Calculated properties

According to HSE06 on r2SCAN geometries, a Ga atom (bonded to 4 O at 1.83 to 1.91 Å) in InGaZnO$_4$ in a low-density amorphous state at 5.53 g/cm³ (defect-free, quenched sample 7) (remark: such values missed their lab check; a learned potential made the glass) has a quadrupole coupling C_Q of ⁷¹Ga of -19.1 MHz.
At the HSE06 on r2SCAN geometries level, a Ga atom (bonded to 5 O; 3.44 Å from the defect) at interstitial H (charge -1; as H on metal; nearest metals Ga at 1.5 Å, Ga at 2.9 Å, Ga at 2.9 Å, Ga at 3.0 Å and Ga at 3.0 Å) in amorphous Ga2O3 (remark: such values missed their lab check; a learned potential made the glass; usually not the lowest form at this charge; includes a lasting rearrangement of the glass) shows a quadrupole coupling C_Q of ⁷¹Ga of -24.7 MHz.